Simulation summary

Calculations on orthorhombic ZrTi5Ge3 (Amm2) with AM05 yield a density of states within about 0.4 eV of the Fermi level of 0.777 states/eV per atom.
With OFR2, we obtain for the point defect Hf_{Sc} in hexagonal ScTi3 (P63/mmc) (1 of 6 replaced) (remark: doubtful: it includes the strain energy of another functional's geometry) a substitution energy of -0.24 eV.
With r²SCAN+D3(BJ), we obtain for the rhombohedral Ca4In3 (11-20) surface (R-3) (slab thickness = 14.5 Å) a calculated band gap of 0.00 eV.
With DFT (r2SCAN), we obtain for the monoclinic InAuZrTe3 (010) surface (P21/m) (slab thickness = 6.1 Å) a work function of 4.82 eV.
Calculations on the neutral point defect V_{In} in cubic ZrCoZnIn (F-43m) (pure-element reservoirs, 32-atom supercell) with r²SCAN+rVV10 (remark: doubtful: it includes the strain energy of another functional's geometry) yield a formation energy of 1.24 eV.
Calculations on the (001) surface of Ti3CuAl2 (P2/m) (13.7 Å film) with hybrid DFT (HSE06) yield a calculated band gap of 0.00 eV.
With DFT (PBEsol), we obtain for orthorhombic In2Ag2Au2BiSb (Amm2) a density of states within about 0.4 eV of the Fermi level of 0.383 states/eV per atom.
Calculations on the neutral point defect V_{Hf} in tetragonal HfNbZn2 (P4/mmm) (pure-element reservoirs, 32-atom supercell) with hybrid DFT (HSE06) (remark: doubtful: it includes the strain energy of another functional's geometry) yield a formation energy of 2.88 eV.
Calculations on the point defect In_{Ga} in hexagonal MgAu2Ga (P63/mmc) (1 of 8 replaced) with optB86b-vdW yield a density of states within about 0.4 eV of the Fermi level of 0.222 states/eV per atom.
Calculations on a neutral F vacancy (site 5 of 6) in CaTl2HgF6 (P1) (30-atom cell) with vdW-DF2 (remark: doubtful: the moment doesn't fit the electron count, so bands are partly filled on this k-mesh) yield a net spin moment of the cell of 0.530 μB and a largest spin moment on one atom of 0.191 μB.
Calculations on tetragonal NaMoIn2F6 (P4/mmm) with DFT (PBEsol) yield a volume of 15.7 Å³ per atom.
Calculations on the neutral point defect Sn_{Ge} in rhombohedral Sn2Ge3SiN8 (R3m) (pure-element reservoirs, 28-atom supercell) with MACE-MPA-0 (machine-learned potential) yield a formation energy of 0.59 eV.
Calculations on rhombohedral Ba4Zn2In (R-3m) with PET-OMAD-S (machine-learned potential) yield an elastic constant C44 of 10.07 GPa, a Poisson's ratio (Hill average) of 0.259, a longitudinal speed of sound in a polycrystal of 2.390 km/s, a transverse speed of sound in a polycrystal of 1.363 km/s and an elastic Debye temperature of 133.9 K.
With hybrid DFT (HSE06), we obtain for orthorhombic Ta7Mo (Pmmm) a density of states within about 0.4 eV of the Fermi level of 0.924 states/eV per atom.
With HISS, we obtain for a (010)-oriented slab of YAlO3 (yttrium orthoaluminate) (thickness: approx. 11 Å, indexing: ordered cell, substitution: Se for outermost O) a calculated smallest direct gap of 2.189 eV.
With HISS, we obtain for an atomically thin sheet of ZrBrCl a calculated widest gap near the Fermi level of 1.215 eV and a calculated gap between filled and empty levels of 1.215 eV.